[rev-vdW-DF2] trigonal VSbS3 [P3m1]: electronic DOS in a window of about ±0.2 eV centered on the Fermi energy = 0.287 states/eV per atom, degree of spin polarisation around E_F = 96.58 %, maximum local spin moment = 1.851 μB
[PBE] tetragonal ordered PbS0.2Te0.8 [I4/mmm]: formation enthalpy = -0.41 eV atom⁻¹
[PBE] Bi2Sb2SeTe2S3, two-dimensional crystal: IP = 5.36 eV
[LDA] orthorhombic Cd3SeTe2 [Imm2], sheared by +1.2% between the [010] and [100] axes: m_h* (harmonic average over directions) = 0.129 m0, strain energy = 0.119 meV per atom, shear stress = 0.102 GPa
[r2SCAN] rhombohedral FeLa2BiO6 [R-3], uniaxial strain ε = -0.8% along [1-100]: net magnetic moment μ = 0.50 μB per atom
[PBEsol] hexagonal carborundum [P63mc], (0001) biaxial strain, ε = -1%: cell length a = 3.050 Å, c = 40.40 Å, mass density = 3.274 g cm⁻³, mean nearest-neighbour distance = 1.872 Å, d_min(Si–first shell) = 1.871 Å, maximum first-shell Si–neighbour separation r_max = 1.892 Å [lab value: unstrained SiC (trigonal): density 3217 kg/m³ (293 K)]
[PBE] hexagonal Pd2CuSn [P-6m2]: formation enthalpy = -0.08 eV atom⁻¹
[BLYP] L10 NiPt: isotropic aggregate V_P = 4.570 km s⁻¹, polycrystalline shear wave velocity = 2.307 km s⁻¹, elastic-constant Debye temperature T_D = 318.5 K
[r2SCAN] Zr3SnS8, two-dimensional crystal: IP = 6.92 eV
[PET-OMat-S (machine-learned potential)] monoclinic Hf2TiVO8 [C2/m]: wavenumber of the lowest-lying optical phonon at the Brillouin zone centre (negative if imaginary) = -77.97 cm⁻¹
[LDA] trigonal ordered Sn0.25Si0.75 [P3m1], uniaxial strain ε = +2.4% along [1-100]: atomic volume = 22.9 Å³ per atom
[r2SCAN+D3(BJ)] monoclinic lanthanum pyrosilicate [P21/m]: m_h* (harmonic average over directions) = 1.815 m0
[HSE06@PBE] germanium(II) telluride, two-dimensional crystal: calculated direct gap E_g,dir = 1.180 eV
[PBEsol] tetragonal Cd2HgTe3 [I-4m2]: atomic volume = 34.4 Å³ per atom
[PBEsol] monoclinic ZrTaSi4 [C2/m]: formation enthalpy = -0.55 eV atom⁻¹
[PBE] Li2IrWO6 [R-3]: atomic volume = 10.4 Å³ per atom